formula & symmetry & system & method & result \\
\hline
CoNi5Zn6 & Cmmm & - & r2SCAN & E$_{f}$ -0.19 eV atom⁻¹ \\
monoclinic AcHO$_{2}$ (100) & P2$_{1}$, no. 4 & 12.7-Å-thick slab & r2SCAN & ionization potential (IP) 4.64 eV \\